Calculated properties

With r2SCAN, we obtain for monoclinic LiErO2 (for T = 600 K) a lattice component of thermal conductivity (κl) of 3.0 W m-1 K-1, a κ_lat without phonon-isotope scattering of 3.0 W m-1 K-1, a polycrystalline lattice thermal conductivity (100 nm grain size) of 2.4 W m-1 K-1, a lattice heat diffusivity of 0.95 mm²/s, an isochoric heat capacity per unit volume of 3.12 MJ/(m³ K) and a heat-capacity-weighted anharmonic linewidth (% of frequency) of 6.9.

Calculations on Rb2USi4O12 (space group P-1) (for T = 300 K) with r2SCAN yield a lattice thermal conductivity κL in the a direction of 0.96 W m-1 K-1, a b-axis lattice thermal conductivity of 0.58 W m-1 K-1 and a κL,c of 0.77 W m-1 K-1.

With r2SCAN+U, we obtain for CaCoP2O7 (space group P-1) (for T = 600 K) a lattice component of thermal conductivity (κl) of 1.5 W m-1 K-1, a κ_lat without phonon-isotope scattering of 1.5 W m-1 K-1, a polycrystalline lattice thermal conductivity (100 nm grain size) of 1.4 W m-1 K-1, a lattice heat diffusivity of 0.47 mm²/s, an isochoric heat capacity per unit volume of 3.13 MJ/(m³ K) and a heat-capacity-weighted anharmonic linewidth (% of frequency) of 7.1.

With r2SCAN, we obtain for CdAl4O7 (space group C2/c) (for T = 600 K) a lattice thermal conductivity κL in the a direction of 4.1 W m-1 K-1, a b-axis lattice thermal conductivity of 4.0 W m-1 K-1 and a κL,c of 5.5 W m-1 K-1.

Calculations on LaMnOTe2 (space group C2/m) (for T = 300 K) with r2SCAN (remark: metallic, and in good metals electrons carry most of the heat; the lattice part leaves out scattering by electrons, so may be too high) yield a lattice component of thermal conductivity (κl) of 2.0 W m-1 K-1, a κ_lat without phonon-isotope scattering of 2.1 W m-1 K-1, a polycrystalline lattice thermal conductivity (100 nm grain size) of 1.7 W m-1 K-1, a lattice heat diffusivity of 1.2 mm²/s, an isochoric heat capacity per unit volume of 1.66 MJ/(m³ K) and a heat-capacity-weighted anharmonic linewidth (% of frequency) of 4.1.

Calculations on ZnBe2Se3 (space group Cc) (for T = 600 K) with r2SCAN yield a lattice component of thermal conductivity (κl) of 8.7 W m-1 K-1, a κ_lat without phonon-isotope scattering of 9.0 W m-1 K-1, a polycrystalline lattice thermal conductivity (100 nm grain size) of 4.7 W m-1 K-1, a lattice heat diffusivity of 4.1 mm²/s, an isochoric heat capacity per unit volume of 2.10 MJ/(m³ K) and a heat-capacity-weighted anharmonic linewidth (% of frequency) of 1.5.

With r2SCAN, we obtain for NaMnAs (space group P4/nmm) (for T = 600 K) a lattice component of thermal conductivity (κl) of 2.1 W m-1 K-1, a κ_lat without phonon-isotope scattering of 2.1 W m-1 K-1, a polycrystalline lattice thermal conductivity (100 nm grain size) of 1.7 W m-1 K-1, a lattice heat diffusivity of 1.0 mm²/s, an isochoric heat capacity per unit volume of 2.00 MJ/(m³ K) and a heat-capacity-weighted anharmonic linewidth (% of frequency) of 3.1.

With r2SCAN, we obtain for SbB2O4F (space group P32) (for T = 600 K) a lattice thermal conductivity κL in the a direction of 1.3 W m-1 K-1, a b-axis lattice thermal conductivity of 1.3 W m-1 K-1 and a κL,c of 2.5 W m-1 K-1.

With r2SCAN, we obtain for Sr2InAlO5 (space group Cmc21) (for T = 300 K) a lattice component of thermal conductivity (κl) of 4.7 W m-1 K-1, a κ_lat without phonon-isotope scattering of 4.7 W m-1 K-1, a polycrystalline lattice thermal conductivity (100 nm grain size) of 3.5 W m-1 K-1, a lattice heat diffusivity of 2.0 mm²/s, an isochoric heat capacity per unit volume of 2.39 MJ/(m³ K) and a heat-capacity-weighted anharmonic linewidth (% of frequency) of 2.3.

With r2SCAN+U, we obtain for Ba2MnV2O8(OH) (space group P21/m) (at 300 K) a lattice thermal conductivity κL in the a direction of 1.2 W m-1 K-1, a b-axis lattice thermal conductivity of 1.6 W m-1 K-1 and a κL,c of 1.5 W m-1 K-1.

With r2SCAN+rVV10, we obtain for AgAl5Te8 (space group P-42m) (for T = 600 K) a lattice thermal conductivity κL in the a direction of 1.6 W m-1 K-1, a b-axis lattice thermal conductivity of 1.6 W m-1 K-1 and a κL,c of 0.56 W m-1 K-1.

Calculations on BaY2Se4 (space group Pnma) (for T = 300 K) with r2SCAN+rVV10 yield a lattice component of thermal conductivity (κl) of 2.6 W m-1 K-1, a κ_lat without phonon-isotope scattering of 2.7 W m-1 K-1, a polycrystalline lattice thermal conductivity (100 nm grain size) of 2.0 W m-1 K-1, a lattice heat diffusivity of 1.9 mm²/s, an isochoric heat capacity per unit volume of 1.39 MJ/(m³ K) and a heat-capacity-weighted anharmonic linewidth (% of frequency) of 1.1.

With r2SCAN, we obtain for FrCaH3 (space group Pm-3m) (for T = 300 K) a lattice component of thermal conductivity (κl) of 5.3 W m-1 K-1, a κ_lat without phonon-isotope scattering of 5.6 W m-1 K-1, a polycrystalline lattice thermal conductivity (100 nm grain size) of 3.6 W m-1 K-1, a lattice heat diffusivity of 4.0 mm²/s, an isochoric heat capacity per unit volume of 1.34 MJ/(m³ K) and a heat-capacity-weighted anharmonic linewidth (% of frequency) of 4.7.

With r2SCAN+rVV10, we obtain for BeIn2Se4 (space group I-42m) (for T = 300 K) a lattice component of thermal conductivity (κl) of 6.9 W m-1 K-1, a κ_lat without phonon-isotope scattering of 7.0 W m-1 K-1, a polycrystalline lattice thermal conductivity (100 nm grain size) of 3.4 W m-1 K-1, a lattice heat diffusivity of 4.6 mm²/s, an isochoric heat capacity per unit volume of 1.48 MJ/(m³ K) and a heat-capacity-weighted anharmonic linewidth (% of frequency) of 1.1.

With r2SCAN, we obtain for NaPr2OsO6 (space group P21/c) (for T = 600 K) a lattice component of thermal conductivity (κl) of 2.0 W m-1 K-1, a κ_lat without phonon-isotope scattering of 2.0 W m-1 K-1, a polycrystalline lattice thermal conductivity (100 nm grain size) of 1.7 W m-1 K-1, a lattice heat diffusivity of 0.68 mm²/s, an isochoric heat capacity per unit volume of 2.94 MJ/(m³ K) and a heat-capacity-weighted anharmonic linewidth (% of frequency) of 5.7.

Calculations on SnGeO4 (space group Cmmm) (for T = 300 K) with r2SCAN yield a lattice thermal conductivity κL in the a direction of 35 W m-1 K-1, a b-axis lattice thermal conductivity of 27 W m-1 K-1 and a κL,c of 39 W m-1 K-1.

Calculations on MnVO(PO4) (space group P-1) (at 600 K) with r2SCAN+U yield a lattice thermal conductivity κL in the a direction of 4.1 W m-1 K-1, a b-axis lattice thermal conductivity of 3.4 W m-1 K-1 and a κL,c of 3.0 W m-1 K-1.

With r2SCAN+rVV10, we obtain for Mg4CdSe5 (space group P3m1) (for T = 300 K) a lattice thermal conductivity κL in the a direction of 10 W m-1 K-1, a b-axis lattice thermal conductivity of 10 W m-1 K-1 and a κL,c of 3.8 W m-1 K-1.

Calculations on Gd2Si2O7 (space group C2/m) (for T = 300 K) with r2SCAN yield a lattice component of thermal conductivity (κl) of 6.3 W m-1 K-1, a κ_lat without phonon-isotope scattering of 6.3 W m-1 K-1, a polycrystalline lattice thermal conductivity (100 nm grain size) of 4.2 W m-1 K-1, a lattice heat diffusivity of 2.9 mm²/s, an isochoric heat capacity per unit volume of 2.14 MJ/(m³ K) and a heat-capacity-weighted anharmonic linewidth (% of frequency) of 2.1.

With r2SCAN+rVV10, we obtain for Na3Y2ScSe6 (space group C2/m) (for T = 300 K) a lattice component of thermal conductivity (κl) of 3.4 W m-1 K-1, a κ_lat without phonon-isotope scattering of 3.5 W m-1 K-1, a polycrystalline lattice thermal conductivity (100 nm grain size) of 2.7 W m-1 K-1, a lattice heat diffusivity of 2.1 mm²/s, an isochoric heat capacity per unit volume of 1.63 MJ/(m³ K) and a heat-capacity-weighted anharmonic linewidth (% of frequency) of 1.6.

Calculations on MgZnPdF6 (space group P-31c) (for T = 300 K) with r2SCAN yield a lattice component of thermal conductivity (κl) of 6.6 W m-1 K-1, a κ_lat without phonon-isotope scattering of 6.7 W m-1 K-1, a polycrystalline lattice thermal conductivity (100 nm grain size) of 4.4 W m-1 K-1, a lattice heat diffusivity of 2.3 mm²/s, an isochoric heat capacity per unit volume of 2.93 MJ/(m³ K) and a heat-capacity-weighted anharmonic linewidth (% of frequency) of 2.1.

Calculations on SrTiIrO6 (space group P312) (for T = 300 K) with r2SCAN yield a lattice thermal conductivity κL in the a direction of 4.3 W m-1 K-1, a b-axis lattice thermal conductivity of 4.3 W m-1 K-1 and a κL,c of 2.4 W m-1 K-1.

With r2SCAN+U, we obtain for BiCrWO6 (space group P42nm) (at 600 K) a lattice component of thermal conductivity (κl) of 2.3 W m-1 K-1, a κ_lat without phonon-isotope scattering of 2.3 W m-1 K-1, a polycrystalline lattice thermal conductivity (100 nm grain size) of 2.1 W m-1 K-1, a lattice heat diffusivity of 0.74 mm²/s, an isochoric heat capacity per unit volume of 3.11 MJ/(m³ K) and a heat-capacity-weighted anharmonic linewidth (% of frequency) of 6.8.

Calculations on RbPd2O3 (space group R-3m) (for T = 300 K) with r2SCAN yield a lattice component of thermal conductivity (κl) of 6.5 W m-1 K-1, a κ_lat without phonon-isotope scattering of 6.8 W m-1 K-1, a polycrystalline lattice thermal conductivity (100 nm grain size) of 4.9 W m-1 K-1, a lattice heat diffusivity of 3.4 mm²/s, an isochoric heat capacity per unit volume of 1.89 MJ/(m³ K) and a heat-capacity-weighted anharmonic linewidth (% of frequency) of 1.1.